Simulation summary

HSE06 with spin–orbit coupling run on RbAlF₄ (space group P4/mmm), valence-band holes finished: 600 K Seebeck coefficient when doped to 1e+18 carriers per cubic centimeter = 868 μV/K, 600 K Seebeck coefficient when doped to 1e+19 carriers per cubic centimeter = 670 μV/K, 600 K Seebeck coefficient when doped to 1e+20 carriers per cubic centimeter = 471 μV/K, 600 K Seebeck coefficient when doped to 1e+21 carriers per cubic centimeter = 275 μV/K
r²SCAN with spin–orbit coupling run on ZnBeTe₂ (space group I4̄2d), valence-band holes finished: 600 K Seebeck coefficient when doped to 1e+18 carriers per cubic centimeter = 543 μV/K, 600 K Seebeck coefficient when doped to 1e+19 carriers per cubic centimeter = 347 μV/K, 600 K Seebeck coefficient when doped to 1e+20 carriers per cubic centimeter = 166 μV/K, 600 K Seebeck coefficient when doped to 1e+21 carriers per cubic centimeter = 58 μV/K
r²SCAN with spin–orbit coupling run on layered perovskite La₂Ti₂O₇ (space group P2₁), valence-band holes (remark: The holes are so heavy that they may hop rather than move in bands, which the calculation assumes) finished: 600 K Seebeck coefficient when doped to 1e+18 carriers per cubic centimeter = 774 μV/K, 600 K Seebeck coefficient when doped to 1e+19 carriers per cubic centimeter = 575 μV/K, 600 K Seebeck coefficient when doped to 1e+20 carriers per cubic centimeter = 377 μV/K, 600 K Seebeck coefficient when doped to 1e+21 carriers per cubic centimeter = 183 μV/K
HSE06 with spin–orbit coupling run on Na₆Be₈O₁₁ (space group P1̄), valence-band holes finished: 600 K Seebeck coefficient when doped to 1e+18 carriers per cubic centimeter = 792 μV/K, 600 K Seebeck coefficient when doped to 1e+19 carriers per cubic centimeter = 594 μV/K, 600 K Seebeck coefficient when doped to 1e+20 carriers per cubic centimeter = 396 μV/K, 600 K Seebeck coefficient when doped to 1e+21 carriers per cubic centimeter = 198 μV/K
r²SCAN with spin–orbit coupling run on alpha-GaPO₄, valence-band holes (remark: The holes are so heavy that they may hop rather than move in bands, which the calculation assumes) finished: 600 K Seebeck coefficient when doped to 1e+18 carriers per cubic centimeter = 868 μV/K, 600 K Seebeck coefficient when doped to 1e+19 carriers per cubic centimeter = 670 μV/K, 600 K Seebeck coefficient when doped to 1e+20 carriers per cubic centimeter = 471 μV/K, 600 K Seebeck coefficient when doped to 1e+21 carriers per cubic centimeter = 271 μV/K
HSE06 with spin–orbit coupling run on CuAlZrS₄ (space group Imma), CB electrons finished: 600 K Seebeck coefficient when doped to 1e+18 carriers per cubic centimeter = -455 μV/K, 600 K Seebeck coefficient when doped to 1e+19 carriers per cubic centimeter = -264 μV/K, 600 K Seebeck coefficient when doped to 1e+20 carriers per cubic centimeter = -115 μV/K
HSE06 with spin–orbit coupling run on Ca₂AgSi₃ (space group Fmmm), CB electrons finished: 600 K Seebeck coefficient when doped to 1e+18 carriers per cubic centimeter = -6 μV/K, 600 K Seebeck coefficient when doped to 1e+19 carriers per cubic centimeter = -6 μV/K, 600 K Seebeck coefficient when doped to 1e+20 carriers per cubic centimeter = -6 μV/K, 600 K Seebeck coefficient when doped to 1e+21 carriers per cubic centimeter = -11 μV/K
r²SCAN with spin–orbit coupling run on MgHg₂Se₃ (space group Imm2), valence-band holes (remark: The undoped crystal's own electrons and holes change the coefficient by 10 μV/K or more up to 10¹⁸ per cm³ at 600 K and up to 10¹⁹ at 900 K, and the second set's often at heavier doping and lower temperature too. Those values, of which some even have their sign reversed, hang on the gap, and on giving electrons and holes the same relaxation time. r2SCAN usually makes a gap too narrow. HSE06 gives these bands a gap of 0.88 eV) finished: 600 K Seebeck coefficient when doped to 1e+18 carriers per cubic centimeter = 457 μV/K, 600 K Seebeck coefficient when doped to 1e+19 carriers per cubic centimeter = 420 μV/K, 600 K Seebeck coefficient when doped to 1e+20 carriers per cubic centimeter = 239 μV/K, 600 K Seebeck coefficient when doped to 1e+21 carriers per cubic centimeter = 102 μV/K
r²SCAN with spin–orbit coupling run on Cu3AsSe2S2 (space group Fmm2), holes (remark: The undoped crystal's own electrons and holes change the coefficient by 10 μV/K or more up to 10²¹ per cm³ at 300 K, up to 10²¹ at 600 K and up to 10²¹ at 900 K, and the second set's often at heavier doping and lower temperature too. Those values hang on the overlap, and on giving electrons and holes the same relaxation time. r2SCAN can close a real gap) finished: 600 K Seebeck coefficient when doped to 1e+18 carriers per cubic centimeter = 44 μV/K, 600 K Seebeck coefficient when doped to 1e+19 carriers per cubic centimeter = 45 μV/K, 600 K Seebeck coefficient when doped to 1e+20 carriers per cubic centimeter = 49 μV/K, 600 K Seebeck coefficient when doped to 1e+21 carriers per cubic centimeter = 65 μV/K
r²SCAN with spin–orbit coupling run on Mg2ZnF6 (space group Pnnm), holes (remark: The holes are so heavy that they may hop rather than move in bands, which the calculation assumes) finished: 600 K Seebeck coefficient when doped to 1e+18 carriers per cubic centimeter = 839 μV/K, 600 K Seebeck coefficient when doped to 1e+19 carriers per cubic centimeter = 640 μV/K, 600 K Seebeck coefficient when doped to 1e+20 carriers per cubic centimeter = 442 μV/K, 600 K Seebeck coefficient when doped to 1e+21 carriers per cubic centimeter = 241 μV/K
HSE06 with spin–orbit coupling run on cubic perovskite CsCdCl₃, CB electrons finished: 600 K Seebeck coefficient when doped to 1e+18 carriers per cubic centimeter = -415 μV/K, 600 K Seebeck coefficient when doped to 1e+19 carriers per cubic centimeter = -224 μV/K, 600 K Seebeck coefficient when doped to 1e+20 carriers per cubic centimeter = -75 μV/K
HSE06 with spin–orbit coupling run on Pb₄ZrTi₃O₁₂ (space group I4mm), valence-band holes finished: 600 K Seebeck coefficient when doped to 1e+18 carriers per cubic centimeter = 579 μV/K, 600 K Seebeck coefficient when doped to 1e+19 carriers per cubic centimeter = 382 μV/K, 600 K Seebeck coefficient when doped to 1e+20 carriers per cubic centimeter = 193 μV/K, 600 K Seebeck coefficient when doped to 1e+21 carriers per cubic centimeter = 60 μV/K